First-principles data

With r2SCAN meta-GGA, we obtain for orthorhombic intermetallic Mg2Zn4Ga5 (Immm, #71) a ρ_calc of 5.78 g cm⁻³.